Computed values

Compound  Symmetry  Functional  Bulk modulus [GPa]
Pd2SnAs  P21/c, monoclinic  r2SCAN  114
Zr4Ga3C6  P63/mmc, hexagonal  r2SCAN  197
Sc3MgAl  Cmcm, orthorhombic  r²SCAN+rVV10  65
YZr2N3  P-3m1  LDA  249
PbLa3Te2  Immm  r2SCAN  53
MgZn2S3  Cc  r²SCAN+rVV10  74
VTe4  P4/mcc, tetragonal  r²SCAN+rVV10  36
CaCu5-type SrCu5  P6/mmm, hexagonal  r2SCAN  93
RhTi15S32  R3m, rhombohedral  r2SCAN  53
Zr7Pt10  Cmce  r2SCAN  191
Ca3RhSn3  C2/m, monoclinic  r2SCAN  53
Cr8TiMo7F48  R-3, rhombohedral  r²SCAN+U  32